DFT results

rev-vdW-DF2 predicts that hexagonal PdLaP (P63/mmc, No. 194) (remark: doubtful) has a density of electronic states g(E) within roughly 0.4 eV on either side of the Fermi level of 0.384 states/eV per atom. GGA-PBEsol gives an atomically thin sheet of SiS (silicon monosulfide) an EA of 4.8 eV. PET-MAD-S 1.6 (machine-learned potential) gives orthorhombic Cd5ZnHg6Se4Te8 (Fmm2, No. 42) a polycrystalline shear wave velocity of 1.469 km/s and a Debye temperature from elastic constants of 153.8 K. r²SCAN+D3(BJ) gives the (10-10) surface of Y2PdAs2 (P63mc) (7.4 Å film) a surface formation energy of 1.8 J/m2. r²SCAN predicts that a niobium substitutional on hafnium (Nb(Hf)) in orthorhombic Hf2PbSrO6 (Amm2, No. 38) (1/6 substitution) has a calculated maximum bandgap in the neighbourhood of the Fermi energy of 2.843 eV and a calculated E_LUMO − E_HOMO of 0.573 eV. v2-sregTM gives the tetragonal IrTiO4(110) surface (I41md, No. 109) (film 9.3 angstroms in thickness) a VBM depth below vacuum of 6.7 eV. HLE17 predicts that rhombohedral Cd3MgTeSe3 (R3m, No. 160) has a me* of 0.17 m_e. GGA-PBEsol gives the (001) face of tetragonal PaCl4 (protactinium tetrachloride) (I41/amd, No. 141) (film 9.4 angstroms in thickness) (remark: doubtful) a work function Φ of 4.5 eV.